DFT results

Ru3FeY2As2P2 (space group C2) | mBEEF (remark: doubtful: it includes the strain energy of another functional's geometry) | ΔE_mix vs. I4mm YRu2AsP and I4mm YFe2AsP: 12.76 meV per atom